PET-OMat-S (machine-learned potential) gives lithium cerium bismuth arsenide (Li6Ce2BiAs3) in Cm, #8 a shear modulus (Hill average) of 35.01 GPa, a Young's modulus (Hill average) of 83.15 GPa, a highest zone-centre vibration of the computed cell of 429.7 cm⁻¹, an energy of mixing from Li3CeAs2 and Li3CeBi2 in the P-3m1 structure of 22.58 meV/atom, a Poisson's ratio (Hill average) of 0.187 and a longitudinal speed of sound in a polycrystal of 4.162 km/s.
TM predicts that a neutral Pd vacancy in Pt-Pd-Zn compound Pt3Pd2Zn4 in P-3m1, #164 (36-atom supercell, referenced to the pure elements) (remark: doubtful: it includes the strain energy of another functional's geometry) has a formation energy of 1.7 eV.
r2SCAN+SOC gives the (100) surface of SrScSb in P4/nmm (11.3 Å film) a density of states within about 0.2 eV of the Fermi level of 0.919 states/eV per atom.
r2SCAN meta-GGA gives a Zr atom occupying a Nb lattice site in MAX-phase Nb2GaC (1 of 16 replaced) a substitution energy of -0.5 eV.
HSE12s predicts that YCu2O4 in C2/c has a largest spin moment on one atom of 0.787 μB.
DFT (PBEsol) predicts that cobalt nitride (CoN) in F-43m, #216 has a volume of 9 Å³ per atom.
WC gives an As atom occupying an O lattice site (site 2 of 2) in PdSO4 in C2/c, #15 (1 of 32 replaced) (remark: doubtful) a computed widest gap near the Fermi level of 0.337 eV.
r2SCAN-L predicts that neutral interstitial Pb in cesium lead tin telluride (Cs2PbSn2Te4) in C2/m, #12 (27-atom supercell, referenced to the pure elements) (remark: doubtful: it includes the strain energy of another functional's geometry) has a formation energy of 1.3 eV.
r2SCAN meta-GGA gives the Y-V-Al compound YV2Al4 in I4/mmm, #139 a density of states within about 0.2 eV of the Fermi level of 0.533 states/eV per atom.
HISS predicts that a neutral Mg-on-Ru antisite defect (4-fold site) in magnesium ruthenium arsenide (MgRu6As4) in P-6m2, #187 (simulation box of 33 atoms) has a density of states within about 0.4 eV of the Fermi level of 0.324 states/eV per atom.
r2SCAN+D3(BJ)-ATM predicts that the (010) facet of Mg-Pd-Sn compound Mg6Pd5Sn in Immm, #71 (10.0 Å thick) has a density of states within about 0.2 eV of the Fermi level of 0.337 states/eV per atom.
B1WC gives a neutral Al vacancy in MnGaAlO4 in Cmcm (28-atom cell) (remark: not the ground state) a computed widest gap near the Fermi level of 0.732 eV, a net spin moment of the cell of 17 μB and a largest spin moment on one atom of 4.030 μB.